DFT results

formula & space group & system & functional & remark & result \\
\hline
monoclinic Al2In2PAs3 & No. 8 & - & r²SCAN & doubtful & mean electronic dielectric constant ε∞ 9.291; polarization-averaged long-wavelength refractive index 3.048 \\
Ca2Zn2AsS2Cl & Imm2 & - & r2SCAN+D3(BJ)-ATM & doubtful & mean electronic dielectric constant ε∞ 6.963; polarization-averaged long-wavelength refractive index 2.639 \\
tetragonal Cu2SrSiS4 & No. 121 & +3.6% biaxial strain in the (001) plane, other dimensions held & GGA-PBEsol & doubtful & mean electronic dielectric constant ε∞ 7.216; polarization-averaged long-wavelength refractive index 2.686 \\
trigonal Ti2HfBa3O9 & No. 164 & - & r2SCAN+D3(BJ)-ATM & - & mean electronic dielectric constant ε∞ 5.342; polarization-averaged long-wavelength refractive index 2.311; optical anisotropy Δn (ne − no) -0.007 \\